Sn2Ge4Se3Te3 [Cm] was studied in DFT (PBEsol), where its energy of formation equals -0.21 eV/atom.
ordered K0.5Na0.5Al0.5Ga0.5Te2 [I222] was studied in PET-OMAD-S+D3(BJ) (machine-learned potential), where its energy of formation equals -0.65 eV/atom.
ordered AlP0.8As0.2 [R3m] was studied in PET-OMat-S (machine-learned potential), where its energy of formation equals -0.59 eV/atom.
Within r2SCAN meta-GGA, Mn3VAl2B4 [Cm] is found to have an energy of formation of -0.43 eV/atom.
A sheet of ordered HfS1.5Se0.5 [Cm] (1-layer) was studied in PBEsol+D3(BJ), where its energy of formation equals -1.46 eV/atom.
ordered GeS0.5Te0.5 [P21/m] was studied in DFT-LDA, where its energy of formation equals -0.17 eV/atom.
Al3AsSb2 [P3m1] was studied in DFT (PBE) (remark: doubtful: it includes the strain energy of another functional's geometry), where its energy of formation equals -0.25 eV/atom.
Zn2MgSi3N6 [Cm] was studied in r²SCAN+rVV10, where its energy of formation equals -0.82 eV/atom.
Within r²SCAN+D3(BJ), a sheet of ordered InSe0.5S0.5 [P63mc] (1-layer) is found to have an energy of formation of -0.65 eV/atom.
magnesium tin oxide (MgSn5O6) [Pmm2] was studied in SevenNet-l3i5+D3(BJ) (machine-learned potential), where its energy of formation equals -1.51 eV/atom.
Si3GeSn2 [Imm2] was studied in DFT (PBE) (remark: doubtful: it includes the strain energy of another functional's geometry), where its energy of formation equals 0.15 eV/atom.
Cd2HfZrO6 [R3] was studied in MACE-MPA-0 (machine-learned potential), where its energy of formation equals -2.62 eV/atom.